Computed values

crystal	space group	system	method	result
GeIrPdSiTi₂	P2₁, no. 4	2 + 2 superlattice	PBEsol	formation energy per atom -0.9 eV/atom
CuPdTe₄	P2/m, no. 10	-	PBEsol+DMFT	largest persistent d-electron local moment in the paramagnet 0.041 μ_B; max. instantaneous d moment 0.817 μ_B; quasiparticle mass enhancement 1.015
AlCdGaTi	Pmm2, no. 25	2 + 2 superlattice	PBEsol	electronic density of states near the Fermi level (within about 0.4 eV) 0.388 states/eV per atom; ν_VRH 0.249; speed of sound (longitudinal, polycrystalline) 5.414 km s⁻¹; shear sound speed (polycrystalline) 3.129 km s⁻¹; Debye temperature derived from elastic moduli 406.9 K
AsIn₃P₂	I4̄m2, no. 119	-	GW (G₀W₀@r2SCAN)	calculated energy gap 1.0 eV